First-principles data

According to r2SCAN, Ru<sub>6</sub>Co<sub>6</sub>CuNi<sub>3</sub> (space group Fmm2, No. 42) has a cell volume per atom of 12.0 A^3/atom.

According to PBEsol, Sc<sub>5</sub>HfLi<sub>4</sub> (space group P4/mmm, No. 123) has a cell volume per atom of 20.9 A^3/atom.

At the vdW-DF-C09 level, Nb<sub>2</sub>O<sub>5</sub> (niobia) (space group Pmma, No. 51) shows a calculated minimum vertical band gap of 1.915 eV. When Nb2O5 (orthorhombic, Pbam) is measured, the band gap is 3.5 eV.

According to r2SCAN, MoMn3Pd12 (space group P4/mmm) has a cell volume per atom of 14.9 A^3/atom.

According to GW (G₀W₀@r²SCAN), ScSb<sub>3</sub>Se<sub>4</sub>Te<sub>2</sub> (space group Cm, No. 8) has a calculated minimum vertical band gap of 1.180 eV.

According to HSE06, Ba3CaTe2Se2 (space group Ima2) has a calculated bandgap energy of 2.40 eV.

At the HSE06 level, Fe<sub>3</sub>Ir (space group P4/mmm, No. 123) shows a calculated bandgap energy of 0.00 eV.

At the r²SCAN+D3(BJ) level, C<sub>12</sub>H<sub>16</sub>CdN<sub>2</sub>S<sub>8</sub> (space group C2/m, No. 12) shows a calculated density of 1.749 g/cm^3, an average nearest-neighbour interatomic distance of 1.313 Å, an a-axis length of 16.67 Å, a unit-cell parameter b of 7.871 Å, a c of 9.343 Å and a β (conventional cell) of 120.3 °.